amorphous SiO₂ with an OH coverage of 4.1 nm⁻², etch step (*O)3Si(OH) + H2O(g) + H2O(g) → (*O)2Si(OH)2 + *OH + H2O(g) (H2O breaking the Si-O back bond, with a second H2O as the proton's relay), at a site where one Si atom starts bonded to O at 1.59, O at 1.61, O at 1.64, O at 1.65 Å, 1.45 nm² cell / ωB97M-V//r2SCAN+rVV10 with a CCSD(T) cluster correction (remark: not checked against measurements; one patch of a glass that a learned potential made; one site of one small amorphous model; the surface is metastable, as it has a lower form) / ΔEco-ads of the two molecules prior to reaction (negative means binding) -1.26 eV / reaction energy ΔE = E(separated products) − E(separated reactants) -0.95 eV / reaction energy from the separated reactants to the adsorbed products, before desorption -1.62 eV